Simulation summary

Within DD-PBE0 on HSE06 geometries, the point defect Ru_i in silicon (charge 0, spin 1, about Td symmetry, nucleus: Si with 4 Si at 2.35 to 2.36 Å, 4.73 Å from the atom with the most spin, mean of 4 alike) is found to have a local spin population from Voronoi analysis of -0.002 electrons. Within DD-RSH-CAM, interstitial Cu in cubic Sc2O3 [Ia-3] (remark: a lower state may be missing; this method missed its lab check on levels) is found to have a zero-phonon line for electron capture in charge state +2 of 3.83 eV, a reorganization energy for electron capture by the q = +2 defect of 1.48 eV, a mean energy of the phonons coupled to electron capture by a center of charge +2 of 70 meV, a lower bound on the electron–phonon coupling strength (Huang–Rhys S) for electron capture at defect charge +2 of 21.1, a classical CC-diagram barrier to nonradiative electron trapping by a defect of charge +2 of 0.94 eV and an emission maximum assuming radiative electron capture by a center of charge +2 of 2.35 eV.